Simulation summary

At the r²SCAN level, RbNaCoMnSe3 (space group P2_12_12_1) shows a largest atomic moment of 4.07 μB, a magnetisation of 0.00 T and a lead of parallel spins over the best other order of -179 meV per magnetic atom. According to r2SCANh, BaSrVWO6 (space group R-3) has a largest atomic moment of 1.80 μB, a magnetisation of 0.00 T and a lead of parallel spins over the best other order of -147 meV per magnetic atom. When PrFeO3 (Pnma) is measured, the saturation magnetisation is 0.0071 T (orthorhombically distorted perovskite). According to r2SCAN+U, praseodymium orthoferrite (PrFeO3) (remark: 4f moments left out) has a largest atomic moment of 3.93 μB, a magnetisation of 0.00 T and a lead of parallel spins over the best other order of -234 meV per magnetic atom. According to PBEsol, Sr7Ni2Pd15 (space group P-3m1) (remark: the magnetic order is undecided) has a largest atomic moment of 0.53 μB, a magnetisation of 0.00 T, a size of the spin polarisation at Fermi level of 0.00 % and a lead of parallel spins over the best other order of -1 meV per magnetic atom. At the r2SCAN+rVV10 level, HgMn3Te4 (space group P-4m2) shows a largest atomic moment of 4.35 μB, a magnetisation of 0.00 T and a lead of parallel spins over the best other order of -93 meV per magnetic atom. According to r²SCAN, Co3Ni2PdCu4 (space group P4/mmm) (remark: the magnetic order is undecided) has a largest atomic moment of 2.01 μB, a magnetisation of 0.00 T, a size of the spin polarisation at Fermi level of 0.00 % and a lead of parallel spins over the best other order of -1 meV per magnetic atom. At the r²SCAN level, Mg3Mn2N4 (space group Cm) shows a largest atomic moment of 2.89 μB, a magnetisation of 0.00 T, a size of the spin polarisation at Fermi level of 100 % and a lead of parallel spins over the best other order of -100 meV per magnetic atom. At the HSE06 level, vanadium monoxide (space group Pmmn) shows a largest atomic moment of 2.16 μB, a magnetisation of 0.00 T and a lead of parallel spins over the best other order of -358 meV per magnetic atom. At the r²SCAN level, MnAl2VS5 (space group P2/m) shows a largest atomic moment of 4.26 μB, a magnetisation of 0.00 T and a lead of parallel spins over the best other order of -103 meV per magnetic atom. According to PBEsol, Co2TiIn (space group Fm-3m) has a largest atomic moment of 0.64 μB, a magnetisation of 0.22 T, a size of the spin polarisation at Fermi level of 84 % and a lead of parallel spins over the best other order of 7 meV per magnetic atom. When Co0.25Ni0.75 (alloy, Fm-3m) is measured, the saturation moment per atom is 0.89 μB. When CoNi3 (Fm-3m) is measured, the ordered moment is 1.9 μB (for Co, neutron diffraction). At the r²SCAN level, CoNi3 (space group P6_3/mmc) shows a largest atomic moment of 2.08 μB, a magnetisation of 1.15 T, a size of the spin polarisation at Fermi level of 78 % and a lead of parallel spins over the best other order of 70 meV per magnetic atom. According to r²SCAN, Hf3Mn3C (space group Fd-3m) (remark: the magnetic order is undecided) has a largest atomic moment of 3.40 μB, a magnetisation of 0.24 T and a size of the spin polarisation at Fermi level of 14 %.